Calculated properties

compound & space group & system & theory & remark & result \\
\hline
amorphous 3:2:1 indium-gallium-zinc oxide & - & In atom (bonded to 6 O; 3.93 Å from the defect) at interstitial H (charge -1; as a hydroxyl; nearest metals Ga at 2.4 Å, Ga at 2.5 Å, Zn at 2.5 Å, In at 2.7 Å and In at 2.7 Å) & HSE06 on r2SCAN geometries & such values missed their lab check, which had only other elements; a learned potential made the glass; it may ionize in a larger cell; metals trap two of the electrons, and in HSE06 such forms are almost never as stable as charge +1 & C_Q (e²qQ/h) of ¹¹⁵In 118 MHz \\
dissociation of gaseous MnI(CO)$_3$ into MnI(CO)$_2$ and CO & - & - & CCSD(T)//ωB97X-D3(BJ) & not checked against measurements; some of this molecule's thresholds have a large triples correction; a ground state's spin is unsure & bond strength (BDE, 0 K) 1.21 eV \\
amorphous InGaZnO4 with 6.9 OH per nm² & - & band of the bend of OH bonded to Ga and W (mixed with the W-F stretch of F bonded to W; the lower in wavenumber of 2 such; one mode per cell) at the reacting site after the step O-H* + WF6 → O-WF5* + HF, 1.2 nm² cell & rev-vdW-DF2 & such values missed their lab check in r2SCAN+rVV10; one small patch, and a learned potential made the glass; the product may have lower forms & harm. freq. 662 cm⁻¹ \\
entrance-channel complex of the gas-phase W(CH$_3$O)$_3$Cl$_2$ + CH$_3$OH → W(CH$_3$O)$_4$Cl + HCl protolysis & - & spin doublet & PBE0-D3(BJ)//ωB97X-D3(BJ) & not checked against measurements; strong spin-orbit coupling is left out & relative enthalpy ΔH at 298 K (isolated reactants taken as zero) -80.2 kJ/mol \\
clean rutile SnO$_2$(110) slab & - & ordered monolayer of the carboxylic acid C19H38O2 (R-COOH → RCOO* + H*, R = octadecyl, H* on a surface anion), areal density 3.11 nm⁻², 2-molecule supercell & rev-vdW-DF2 & sensitive to the slab's thickness & number of tail bonds in the gauche conformation 0 per cell; mean number of surface anchoring bonds 1.5 per molecule; avg. bond length, adsorbate O to substrate Sn 2.16 Å \\
acid hydrolysis of the Si-C bond of Si(OH)$_3$-C$_2$H$_5$ by H$_3$O⁺ in water (cluster model of an as-deposited or plasma-treated low-k film) & - & 3 extra explicit H2O, [etchant] = 1 M, direct, adduct-free alternative to the lowest pathway found & r2SCAN-D4/SMD//B3LYP-D4 & this method missed its lab check; probably too high, as the hydronium must stay beside the bond & ΔG‡(25 °C, largest rise from reactants or any earlier minimum) 174.1 kJ/mol \\
zincblende GaP & F$\bar{4}$3m, cubic & Au substituting for Ga (Au$_\text{Ga}$) & r2SCAN meta-GGA & the spin is unsure & unpaired-electron count n$_{unp}$ at a net charge of 0 2; unpaired-electron count n$_{unp}$ at a net charge of -1 1; unpaired-electron count n$_{unp}$ at a net charge of -2 0.0; on-site magnetic moment of Au in the 0 charge state, integrated over the PAW sphere 0.31 Bohr magnetons; on-site magnetic moment of Au in the -1 charge state, integrated over the PAW sphere 0.17 Bohr magnetons \\
amorphous In-Ga-Zn oxide (In:Ga:Zn = 1:4:1) & - & Ga atom (with a share of the trapped electrons; neighbours O at 1.91, 1.95 and 1.95 Å; nearest metal Ga at 2.48 Å; 4.45 Å from the defect) at an O vacancy holding one H (charge -1; as H on metal; the missing O was bonded to 1 In and 3 Ga; nearest metals Ga at 1.8 Å, Ga at 2.0 Å, In at 2.5 Å, Ga at 2.5 Å and Ga at 3.1 Å) & LAK on r2SCAN geometries & such values missed their lab check; a learned potential made the glass; metals trap two of the electrons, and in HSE06 such forms are almost never as stable as charge +1 & ⁷¹Ga C_Q -27.4 MHz; EFG asymmetry parameter η 0.49 \\